Calculated properties

HISS predicts that the sulfur–tin complex (S_{O}–Sn_{Si}) in α-quartz SiO2 (net spin 1 μB at charge +3 and 0 μB at charge +2, in a metastable form at charge +3) (remark: it has rearranged away from the named sites; one charge is never the lowest (negative U); an unsure charge correction; such values missed their lab check) has an emission bandwidth at 0 K for electron capture by a center of charge +3 of 0.60 eV.

r2SCAN on HSE06 geometries gives the scandium–tungsten complex (Sc_{Hf}–W_{Hf}) in monoclinic HfO2 in #14 (charge -1, spin 1, about C1 symmetry, nucleus: Sc with 7 O at 2.07 to 2.35 Å, part of the defect, 3.25 Å from the atom with the most spin) an integrated spin magnetization in the atom's Voronoi volume of 0.004 electrons.